r²SCAN+U gives Sc2AlCrO6 (R3) a volume per atom of 10 A^3/atom.
r²SCAN gives Co2NiSi2 (Pmma) a formation enthalpy of -0.4 eV per atom.